H migration along the Σ5 (310)[001] symmetric tilt grain boundary in fcc Ir | RPBE (remark: the same calculation in r2SCAN missed its lab check) | hydrogen interstitial migration energy in the [001] direction 0.25 eV | hydrogen interstitial migration energy in the [1-30] direction 0.09 eV